Computed values

rev-vdW-DF2 gives monoclinic MoO$_3$ in C2 a net magnetic moment μ of 0.0 Bohr magnetons per atom.

r2SCAN gives tetragonal MgNbN$_2$ in I4$_1$/amd a net magnetic moment μ of 0.0 Bohr magnetons per atom.